Calculations on a Cl atom (bonded to 2 Zn of the surface) of reacted AlMe2Cl (split into C2H6Al (on F, O and Zn) and Cl (on Zn)) on fluorinated ZnO(10-10) surface of wurtzite, 11.9 F per nm² (coverage 0.75 per nm²) with r2SCAN+rVV10 (remark: the surface is metastable, as it has a lower form; other products may be lower) yield a shortest bond length Cl-Zn (to the surface) of 2.29 Å, a longest bond length Cl-Zn (to the surface) of 2.30 Å and a height above the adsorbate-free surface's top heavy atom of 0.0 Å.